freestanding (11-20)-oriented α-Al2O3 (corundum structure, R-3c) film 6 cation layers thick, planes indexed using lattice constants 4.8, 4.8, 13.0 Å, after adsorption of 2 H2O on each face of the 36 Å² cell by r2SCAN+rVV10 (remark: not checked against measurements) -> relative energy (bulk R-3c corundum plus free H2O at 0 K taken as zero) 104.0 meV per cation